Simulation summary

Task: estimate the PET-OMAD-S (machine-learned potential) result for VRh8 (I4/mmm) (remark: without LO-TO splitting).
Answer: highest optical phonon frequency at Γ 255 cm⁻¹

Q: What does PET-OMat-S (machine-learned potential) give for monoclinic Mn₂V₂O₇ (C2/c) (remark: without LO-TO splitting)?
A: The highest optical phonon frequency at Γ is 923 cm⁻¹.

Q: What does HSE12 give for tetragonal TiAg₂Al (P4/mmm) (remark: without LO-TO splitting)?
A: The highest optical phonon frequency at Γ is 234 cm⁻¹.

Task: estimate the SevenNet-0 (machine-learned potential) result for rhombohedral NaDySSe (R3m) (remark: without LO-TO splitting).
Answer: highest optical phonon frequency at Γ 233 cm⁻¹

Task: estimate the PET-OMat-S (machine-learned potential) result for hexagonal PdIr₃Ge₂ (P6̄m2) (remark: without LO-TO splitting).
Answer: highest optical phonon frequency at Γ 232 cm⁻¹

Q: What does LDA give for orthorhombic Ag₂PdO₂ (Immm) (remark: without LO-TO splitting)?
A: The highest optical phonon frequency at Γ is 499 cm⁻¹.

Task: estimate the MACE-MPA-0 (machine-learned potential) result for Si5Sn (Cmmm) (remark: doubtful: it relaxed to a cell whose proportions differ from the given one's by over 8%; without LO-TO splitting).
Answer: highest optical phonon frequency at Γ 318 cm⁻¹

Q: What does PET-OMat-S (machine-learned potential) give for orthorhombic Pd₃Au₂AgPb₂ (Amm2) (remark: without LO-TO splitting)?
A: The highest optical phonon frequency at Γ is 143 cm⁻¹.

Q: What does HSE12s give for TaMo (Pm-3m) (remark: without LO-TO splitting)?
A: The highest optical phonon frequency at Γ is 232 cm⁻¹.

Q: What does PET-OMat-S (machine-learned potential) give for tetragonal Nb₂CrRh (P4/mmm) (remark: without LO-TO splitting)?
A: The highest optical phonon frequency at Γ is 263 cm⁻¹.

Task: estimate the PET-OMat-S (machine-learned potential) result for tetragonal Na₃GaTe₄ (I4̄2m) (remark: doubtful: it relaxed to a cell whose proportions differ from the given one's by over 8%; without LO-TO splitting).
Answer: highest optical phonon frequency at Γ 202 cm⁻¹

Task: estimate the SevenNet-l3i5 (machine-learned potential) result for Ti6W5Rh (Immm) (remark: without LO-TO splitting).
Answer: highest optical phonon frequency at Γ 238 cm⁻¹

Task: estimate the MACE-MPA-0 (machine-learned potential) result for tetragonal RhCo₂Ir₉ (P4/mmm) (remark: without LO-TO splitting).
Answer: highest optical phonon frequency at Γ 200 cm⁻¹

Q: What does r²SCAN give for rhombohedral Ga₆O (R3̄m) (remark: without LO-TO splitting)?
A: The highest optical phonon frequency at Γ is 589 cm⁻¹.

Q: What does MACE-MPA-0 (machine-learned potential) give for rhombohedral HgMg₃S₂Te₂ (R3m) (remark: without LO-TO splitting)?
A: The highest optical phonon frequency at Γ is 336 cm⁻¹.

Task: estimate the PET-OMat-S (machine-learned potential) result for rhombohedral Mg₃CdSnO₆ (R3m) (remark: without LO-TO splitting).
Answer: highest optical phonon frequency at Γ 644 cm⁻¹